With PBE+U, we obtain for ReNi2O6 [P4_2/mnm] a lattice parameter a of 4.651 Å and a lattice parameter c of 8.953 Å.
With r²SCAN, we obtain for Mg2Co2Ta2O9 [P-3c1] a largest on-site spin moment of 2.690 μ_B.
Calculations on Al4TeSeS2 [P3m1] (under biaxial strain of +0.5% in the (0001) plane) with SevenNet-l3i5+D3(BJ) (machine-learned potential) yield a strain energy per atom of 0.375 meV/atom and an average in-plane normal stress (+ tensile, − compressive) of 0.478 GPa.
With GGA-PBE, we obtain for TaMoAs3 [C2/m] (+1% uniaxial deformation along [100]) a volume per atom of 18.4 Å³/atom.